DFT results

W_Ga-F complex near the a-HfO₂/a-InGaZnO₄ interface (6.1 Å into the a-InGaZnO₄ from interface 1) was studied in r²SCAN (remark: one site in one model; shallow levels aren't counted; includes a wider rearrangement of the stack), where its stable defect charge from VBM to CBM of amorphous InGaZnO₄ equals 2 e.
V_O with H and F added, near the amorphous SiO₂/amorphous InGaZnO₄ interface (1.2 Å into the a-InGaZnO₄ from interface 2) was studied in HSE06 (remark: one site in one model; shallow levels aren't counted), where its stable defect charge from VBM to CBM of amorphous InGaZnO₄ equals 2 e.